Calculated properties

With HISS, we obtain for a Zn_Ga substituent at a Ga dangling-bond site with three N back-bonds near the SiO₂/polar-GaN interfaces (0.7 Å from the SiO₂/Ga-face GaN(0001) interface (interface 1), on the GaN side) (remark: one site in one model; a hybrid's energy for a metal is a doubtful reference; not checked against measurements) a passivation reaction energy (negative if exothermic) exchanging atoms with hcp Zn and α-Ga (Fermi level at mid-gap of GaN) of 0.53 eV.